Computed values

We ran DFT (r2SCAN) on tetragonal CuNTi2V (P4/mmm) and found that its Ti 3d partial density of states at the Fermi level per eV per Ti atom is 0.83, its V 3d partial density of states at the Fermi level per eV per V atom is 0.58, its Cu 3d partial density of states at the Fermi level per eV per Cu atom is 0.17 and its N 2p partial density of states at the Fermi level per eV per N atom is 0.031.